- Si(100)-(2×1), with one NH2 and one H on each dimer, and every NH2 on the same side of the row versus amorphous HfO2 with 6.7 OH per nm², initial uptake of MoO2Cl2 with no inhibitor, at 10 Pa precursor: transition-state theory on HSE06-D3(BJ)//r²SCAN+rVV10 (no better than guessing on published processes) (remark: r2SCAN+rVV10 missed its lab check on sticking probabilities; first steps on ideal surfaces, not a film's selectivity; one patch of a glass that a learned potential made; this approach missed its lab check on selectivity) lg[R(nitrided Si)/R(HfO₂)], T = 250 °C -0.1, lg[R(nitrided Si)/R(HfO₂)], T = 400 °C -0.4, lg[R(nitrided Si)/R(HfO₂)], T = 550 °C -1.1